Calculated properties

1. CaNi4Sn6(001) slab (space group I-42m), 4.7 Å thick film: optB88-vdW DOS within ~0.2 eV of E_F 0.665 states/eV per atom
2. ScCu4P2 (space group R-3m): DFT-r2SCAN DOS within ~0.2 eV of E_F 0.172 states/eV per atom
3. LaNiSiN (space group P4/nmm), (100) surface, 3.8 Å film: r2SCAN+rVV10 DOS within ~0.2 eV of E_F 0.285 states/eV per atom
4. Zr3TiVN5(010) slab (space group Imm2), 8.9 Å thick film: DFT-r2SCAN (remark: not the ground state) DOS within ~0.2 eV of E_F 0.308 states/eV per atom, maximum local spin moment 1.922 μB
5. La3Cu2Zn(110) slab (space group P4/mmm), 5.1 Å thick film: DFT-HSE06 (remark: doubtful) DOS within ~0.2 eV of E_F 0.902 states/eV per atom
6. Fe5Ni7(100) slab (space group C2/m), 15.8 Å thick film: DFT-HSE06 (remark: doubtful: the cells may be in different spin or electronic states, so their differences needn't come from the stated change) DOS within ~0.2 eV of E_F 0.209 states/eV per atom, spin polarization P close to the Fermi level -17.60 %, maximum local spin moment 3.457 μB
7. Ca3CuIn3Si2(10-10) slab (space group P-62m), 18.7 Å thick film: DFT-HSE06 DOS within ~0.2 eV of E_F 0.243 states/eV per atom
8. RuNi2Cu2(10-11) slab (space group R-3m), 8.8 Å thick film: DFT-r2SCAN DOS within ~0.2 eV of E_F 1.100 states/eV per atom